Simulation summary

PBEsol predicts that SnZr<sub>2</sub>HfO<sub>8</sub> (I-4) has a calculated energy band gap of 3.74 eV.
When Si0.5Ge0.5 (alloy, amorphous) is measured, the optical gap is 1.43 eV (film, hydrogenated a-Si,Ge:H, about 50 at.% Ge, magnetron sputtered, Tauc plot). PBE gives zinc blende Si<sub>0.5</sub>Ge<sub>0.5</sub> (F-43m) a calculated energy band gap of 0.57 eV.